When a (100)-oriented Pt₅Sn surface (C2/m, no. 12) (4.2 Å film) is calculated with HSE06, the theoretical energy gap is 0.0 eV.

We ran PBEsol+D3(BJ) on Ba substituting for K in KCuS (P6₃/mmc, no. 194) (1 in 8) (remark: doubtful: it includes the strain energy of another functional's geometry) and found that its substitution energy is -0.2 eV.

We ran HISS on a (100)-oriented FrRb₄H₅ surface (Immm, no. 71) (6.4 Å film) and found that its VBM depth below vacuum is 3.8 eV.

We ran HSEsol on a neutral Al-on-Cu antisite (next to 6 Al, 4 Cu and 2 Ni) in NiCu5Al4 (Cm) (30-atom cell) and found that its electronic density of states near the Fermi level (within about 0.4 eV) is 0.228 states/eV per atom.